| formula | system | method | remark | net GPC (Ru, 300 °C) [atoms/nm²] |
|---|---|---|---|---|
| Ru-on-Ru(0001) thermal ALD (Ru(η4-C4H6)(PhEt) → O2 → NH3) | doses: 10 Pa for 2 s then 100 Pa for 10 s then 100 Pa for 10 s, with 5 s purges, PhEt: ethylbenzene | a mean-field microkinetic model on rev-vdW-DF2 (worse than guessing on published processes) | this model missed its lab check; the precursor already loosens a ligand as it lands; the model has no sink for the precursor's carbon, so any that stays limits growth; self-limited growth | 2.5 |